First-principles data

GaAl$_{5}$N$_{6}$ (P31m), neutral oxygen interstitial defect, 36-atom supercell by HSE06@PBE -> computed largest energy gap near the Fermi level 5.159 eV, computed ε(lowest unoccupied) − ε(highest occupied) 5.159 eV
Ni2SiO4 (Fd-3m), Ge substituting for Si, 1 in 4 by PBEsol -> computed largest energy gap near the Fermi level 0.589 eV, computed ε(lowest unoccupied) − ε(highest occupied) 0.589 eV
GeSi$_{2}$ (P$\bar{3}$m1) by GFN1-xTB (tight binding) -> computed largest energy gap near the Fermi level 0.388 eV, computed ε(lowest unoccupied) − ε(highest occupied) 0.388 eV
SiO2 (P3121) by PBE+D3(BJ) -> computed largest energy gap near the Fermi level 6.623 eV, computed ε(lowest unoccupied) − ε(highest occupied) 6.623 eV [experimental value: band gap 9.0 eV (quartz, approximate)]
ScGe$_{2}$SbTe$_{5}$ (P3m1), neutral tellurium vacancy (next to 3 Sb), 36-atom supercell by rVV10 -> computed largest energy gap near the Fermi level 0.288 eV, computed ε(lowest unoccupied) − ε(highest occupied) 0.000 eV
SnSiC$_{2}$ (P3m1) by HSE06 -> computed largest energy gap near the Fermi level 1.598 eV, computed ε(lowest unoccupied) − ε(highest occupied) 1.598 eV
BaSrSb$_{4}$O$_{12}$ (P2/m), neutral oxygen vacancy (site 3 of 4), 36-atom supercell by PBE -> computed largest energy gap near the Fermi level 1.559 eV, computed ε(lowest unoccupied) − ε(highest occupied) 1.559 eV
Ga$_{2}$Al$_{2}$P$_{3}$As (Cm) by PBE -> computed largest energy gap near the Fermi level 1.423 eV, computed ε(lowest unoccupied) − ε(highest occupied) 1.423 eV
strontium metasilicate (SrSiO$_{3}$) (Pm$\bar{3}$m) by HSE06 -> computed largest energy gap near the Fermi level 4.635 eV, computed ε(lowest unoccupied) − ε(highest occupied) 4.635 eV
Mg$_{2}$Cd$_{2}$STe$_{3}$ (Pmm2), indium atom occupying a cadmium lattice site (next to 4 Te), on 1 of 8 sublattice sites by LDA -> computed largest energy gap near the Fermi level 0.913 eV, computed ε(lowest unoccupied) − ε(highest occupied) 0.000 eV
Na$_{3}$Cl$_{2}$Br (I4/mmm) by rSCAN -> computed largest energy gap near the Fermi level 5.461 eV, computed ε(lowest unoccupied) − ε(highest occupied) 5.461 eV
LaAgZnAs$_{2}$ (P3m1) by BLYP+D3 -> computed largest energy gap near the Fermi level 0.357 eV, computed ε(lowest unoccupied) − ε(highest occupied) 0.357 eV
GaAlPAs (Pmm2), neutral phosphorus vacancy (site 3 of 3), 24-atom supercell by r2SCAN (remark: doubtful: the cells may differ in a second way, such as a distortion that only some of them made, so their differences needn't come from the stated change) -> computed largest energy gap near the Fermi level 0.748 eV
La5YO9 (R3), neutral O vacancy (site 5 of 5), 30-atom cell by PBE -> computed largest energy gap near the Fermi level 3.194 eV, computed ε(lowest unoccupied) − ε(highest occupied) 0.575 eV
Zn5S3Se2 (Cm) by HSE06@PBE -> computed largest energy gap near the Fermi level 2.660 eV, computed ε(lowest unoccupied) − ε(highest occupied) 2.660 eV
Ga$_{5}$AlP$_{4}$As$_{2}$ (P3m1), neutral gallium vacancy (site 2 of 5), 36-atom supercell by PBEsol+D3(BJ) (remark: doubtful) -> computed largest energy gap near the Fermi level 0.822 eV